Relaxed structures from a DFT study of the aqueous cleavage of the Si-Si bond of SiH2-Si on an edge of a ten-atom cage cut from silicon and capped with H, as on a (100) face (a cluster model of silicon) by F⁻ with NH4⁺; 3 further explicit waters, its parts already together

They can include metastable forms and fragments. Learned potentials proposed many of the starting structures.

The reactants' complex (1 F, 26 H, 1 N, 3 O and 10 Si atoms, singlet), relaxed in B3LYP-D4 in a continuum of water:
41
pbc="F F F"
Si 1.295 1.852 -3.839
Si -1.014 2.112 -3.505
Si -1.349 3.371 -1.552
Si -0.425 2.245 0.288
Si 1.876 1.915 -0.038
Si 2.24 0.709 -2.019
Si 1.214 -1.395 -1.845
Si -1.081 -1.123 -1.437
Si -2.028 0.007 -3.264
Si -1.441 0.142 0.507
F 0.373 -1.24 4.415
N 1.704 -1.962 2.294
O -1.632 -2.707 3.663
O 0.302 1.356 4.174
O -0.355 -3.765 1.473
H 1.545 1.087 -5.093
H 1.932 3.19 -3.986
H -1.612 2.826 -4.671
H -0.71 4.709 -1.702
H -2.806 3.583 -1.327
H -0.649 3.042 1.53
H 2.43 1.145 1.113
H 2.585 3.223 -0.1
H 3.706 0.537 -2.24
H 1.845 -2.183 -0.751
H 1.401 -2.15 -3.116
H -1.719 -2.464 -1.28
H -1.834 -0.79 -4.508
H -3.493 0.178 -3.054
H -0.879 -0.56 1.688
H -2.906 0.303 0.724
H 1.053 -2.611 1.803
H 2.58 -2.449 2.507
H 1.226 -1.638 3.193
H 1.91 -1.157 1.696
H -2.36 -2.116 3.42
H -0.902 -2.104 3.985
H 0.291 0.365 4.261
H -0.518 1.576 3.711
H -0.882 -3.643 0.67
H -0.917 -3.415 2.21

The products' complex (1 F, 26 H, 1 N, 3 O and 10 Si atoms, singlet), relaxed in B3LYP-D4 in a continuum of water:
41
pbc="F F F"
Si 3.257 1.637 1.804
Si 1.346 2.465 0.731
Si -0.579 1.406 1.561
Si -0.532 -0.924 1.283
Si 1.431 -1.674 2.327
Si 3.366 -0.676 1.454
Si 3.65 -1.17 -0.827
Si 2.98 0.484 -2.355
Si 1.624 2.245 -1.592
Si -0.414 -1.324 -1.032
F -1.925 -2.294 -1.033
N -3.596 0.944 -1.292
O -4.5 -0.113 1.141
O -4.027 -2.736 0.558
O -1.225 -0.267 -2.111
H 4.475 2.304 1.262
H 3.197 1.927 3.265
H 1.229 3.928 1.016
H -0.697 1.77 3.004
H -1.767 1.995 0.877
H -1.68 -1.497 2.052
H 1.555 -3.155 2.198
H 1.381 -1.375 3.789
H 4.551 -1.224 2.182
H 2.952 -2.445 -1.145
H 5.107 -1.427 -1.043
H 4.216 1.091 -2.942
H 0.287 2.138 -2.246
H 2.204 3.529 -2.09
H 0.308 -2.512 -1.575
H 0.874 -0.432 -1.041
H -2.721 0.455 -1.608
H -4.336 0.808 -1.987
H -3.913 0.568 -0.363
H -3.405 1.948 -1.203
H -4.358 -1.084 0.999
H -3.928 0.119 1.888
H -3.257 -2.619 -0.046
H -4.728 -3.116 0.006
H 2.274 -0.181 -3.486
H -0.676 0.485 -2.38

An intermediate (1 F, 26 H, 1 N, 3 O and 10 Si atoms, singlet), relaxed in B3LYP-D4 in a continuum of water:
41
pbc="F F F"
Si -2.622 -2.408 -2.348
Si -3.606 -1.033 -0.72
Si -3.092 -1.902 1.397
Si -0.769 -1.778 1.724
Si 0.141 -3.298 0.184
Si -0.307 -2.526 -1.982
Si 0.57 -0.358 -2.121
Si -0.361 1.09 -0.521
Si -2.682 1.117 -0.894
Si 0.025 0.54 1.734
F 0.643 2.405 1.986
N 4.015 1.474 -0.665
O 3.502 -0.923 0.751
O 2.664 3.488 0.696
O -1.385 4.166 1.765
H -2.891 -1.873 -3.713
H -3.218 -3.773 -2.282
H -5.081 -0.97 -0.949
H -3.806 -1.085 2.424
H -3.643 -3.286 1.499
H -0.534 -2.396 3.075
H -0.382 -4.687 0.347
H 1.626 -3.388 0.333
H 0.324 -3.392 -3.023
H 2.053 -0.411 -1.986
H 0.282 0.217 -3.468
H 0.137 2.455 -0.862
H -2.967 1.675 -2.248
H -3.332 2.025 0.097
H -1 0.914 2.749
H 1.389 0.175 2.214
H 3.515 2.243 -0.148
H 3.837 0.558 -0.191
H 3.67 1.428 -1.63
H 5.022 1.665 -0.681
H 2.781 -0.674 1.356
H 3.132 -1.649 0.223
H 1.913 3.089 1.206
H 3.217 3.929 1.359
H -0.646 3.522 1.853
H -2.135 3.633 1.461

An intermediate (1 F, 26 H, 1 N, 3 O and 10 Si atoms, singlet), relaxed in B3LYP-D4 in a continuum of water:
41
pbc="F F F"
Si -3.573 -2.438 1.713
Si -1.841 -2.941 0.214
Si 0.069 -3.141 1.558
Si 0.623 -1.098 2.575
Si -1.208 -0.026 3.587
Si -3.281 -0.249 2.499
Si -3.28 1.183 0.643
Si -1.294 1.004 -0.618
Si -1.563 -1.219 -1.366
Si 1.761 0.188 0.974
F 3.365 -0.126 1.262
N 3.055 3.095 -1.54
O 1.837 0.019 -3.453
O 4.147 0.57 -2.079
O 0.651 2.473 -2.874
H -4.9 -2.533 1.037
H -3.587 -3.427 2.831
H -2.101 -4.278 -0.41
H 1.245 -3.601 0.763
H -0.167 -4.165 2.617
H 1.626 -1.385 3.648
H -1.317 -0.577 4.97
H -0.879 1.423 3.733
H -4.34 0.052 3.514
H -4.506 0.896 -0.168
H -3.487 2.571 1.168
H -0.427 0.665 0.6
H -2.728 -1.319 -2.303
H -0.386 -1.645 -2.195
H 1.682 1.661 1.107
H 1.582 -0.251 -0.426
H 2.128 3.007 -2.014
H 3.582 2.199 -1.69
H 3.579 3.881 -1.94
H 2.918 3.26 -0.537
H 1.268 -0.631 -3.009
H 1.374 0.879 -3.325
H 3.355 0.277 -2.597
H 4.883 0.556 -2.71
H 0.188 3.017 -3.532
H -0.051 2.176 -2.226
